L10 PtZn / DFT-r2SCAN / magnetic moment per atom 0.0 μB per atom
Pt3Ga2Al4 in P4/mbm / DFT-r2SCAN / atomic volume 17 Å³ per atom
TbZrNi2Bi2 in P-4m2 / DFT-r2SCAN (remark: 4f moments left out) / magnetic moment per atom 0.0 μB per atom
Zn2GaSe3Br in Pm / r2SCAN+rVV10 / magnetic moment per atom 0.0 μB per atom
orthorhombic AlTh₂GeTe₂ in Immm, #71 / DFT-r2SCAN / formation energy -1.0 eV atom⁻¹
hexagonal YRh₆P₄ (yttrium rhodium phosphide) in P6̄, #174 / DFT-r2SCAN / formation energy -1.0 eV atom⁻¹
Sb in Cu at 385 °C and −1.5 GPa / our DFT code (LDA) (remark: positive pressure is hydrostatic tension) / binding energy of a vacancy to the solute 0.608 eV / hopping attempt frequency 3.57 THz / activation energy for solute diffusion 1.73 eV / log₁₀[D_solute/(cm² s⁻¹)] -15.30
monoclinic In₂Re₃Se₆ (indium rhenium selenide) in C2/c, #15 / DFT-r2SCAN / magnetic moment per atom 0.0 μB per atom
+0.5% strained surface of H–Si–CH₂–Si–OH dimers / DFT-PBE / combined strain and steric hindrance energy 0.13 eV per dimer / ionisation energy 4.31 eV
trigonal YPt₂TlP₂ (yttrium platinum thallium phosphide) in P3̄m1, #164 / DFT-r2SCAN / atomic volume 21 Å³ per atom
CsAlS2 in C2/c, interstitial H / r2SCAN+rVV10, against HSE06's band edges / donor level of interstitial hydrogen below the conduction-band minimum 2.30 eV / acceptor transition level relative to the valence band maximum 2.37 eV / energy separation between the deepest defect level and the nearest band edge 2.30 eV
2 nm of TiN with Σ5(210) boundaries lined with Al and O / VASP (PBEsol), unrelaxed / log₁₀ of the time to failure in hours -0.11 / E_sol(Cu) 0.466 eV / copper migration energy 0.980 eV / GB energy 1.31 J m-2